First-principles data

Formula & Space group & Case & Functional & Result \\
\hline
MgHg3S3Se & R3m, #160 & V_Mg× defect, 32-atom cell & r2SCAN & average nearest-neighbor outward relaxation at the defect site -0.019 angstrom; maximum host-atom displacement Δr_max 0.199 angstrom \\
(110)-oriented intermetallic VW3Cr4 surface & P4/mmm, #123 & 4.2 Å film & r²SCAN+rVV10 & WF 4.8 eV \\